DFT results

Crystal; Symmetry; Method; Hole effective mass (harmonic mean over directions) [m0]; Median optical transition energy E_med [eV]
Pb4CdS5; I4/mmm; r2SCAN; 0.255; 3.546